Q: What does SOGGA give for Ni2 Se1 Te1 Y7 (#44) (+1% uniaxial deformation along [001]) (remark: doubtful: the average over energy may be far from the value at the Fermi level itself, and can even change the other way)?
A: The density of states N(E) averaged over approximately EF ± 0.4 eV is 0.929 states/eV per atom.

Q: What does SOGGA give for Ca1 Se3 Sn2 (#71) (remark: doubtful: the gap is so narrow that the bands may be inverted)?
A: The electron effective mass is 0.15 m0.

Task: estimate the rVV10 result for C2H4As4 (#9).
Answer: electron effective mass 0.74 m0

Q: What does r²SCAN give for Ti4CoO8 (C2/m)?
A: The magnetization M is 0.08 μ_B/atom.

Task: estimate the HSE06 result for Ga3Al3P4N2 (P3m1) (-2.4% biaxial strain in the (11-20) plane).
Answer: cell volume per atom 16.4 A^3/atom

Q: What does PBEsol+DMFT give for Fe2CoGe (F-43m) (-2% biaxial strain in the (110) plane)?
A: The largest long-lived d-shell local moment in the paramagnetic state is 2.416 Bohr magnetons and the largest instantaneous d-shell moment m_inst is 2.652 Bohr magnetons.

Q: What does r²SCAN give for As1 K2 P1 Si1 (#46) (-2.4% uniaxial deformation along [001])?
A: The calculated lowest direct bandgap is 1.844 eV.

Q: What does PBEsol give for Al1 Ba1 Ge1 H1 (#156) (+0.5% uniaxial deformation along [0001])?
A: The electron effective mass is 0.25 m0.